First-principles data

| Compound | Case | Method | Remark | Common logarithm of the high-pressure limiting rate coefficient in cm³ molecule⁻¹ s⁻¹ at 100 °C | Common logarithm of the high-pressure limiting rate coefficient in cm³ molecule⁻¹ s⁻¹ at 200 °C | Common logarithm of the high-pressure limiting rate coefficient in cm³ molecule⁻¹ s⁻¹ at 300 °C | Common logarithm of the high-pressure limiting rate coefficient in cm³ molecule⁻¹ s⁻¹ at 400 °C |
|---|---|---|---|---|---|---|---|
| gas-phase abstraction Rh(MeCp)(chd) + Cl → Rh(cyclo[CH2CHCHCHCHCH])(MeCp) + HCl | chd: 1,3-cyclohexadiene | transition-state theory with Eckart tunneling on ωB97M-V//ωB97X-D3(BJ) | not checked against measurements; in ωB97M-V at 300 °C it's limited by collisions, so only an upper bound; overstated, as the saddle lies below the reactants | -9.4 | -9.4 | -9.3 | -9.3 |
| protolytic elimination of HCl from SiHCl₃ + PH₃ to form PH₂SiHCl₂ in the gas phase | - | transition-state theory with Eckart tunneling on ωB97M-V//ωB97X-D3(BJ) | this method missed its lab check on rates | -37.2 | -32.1 | -28.8 | -26.3 |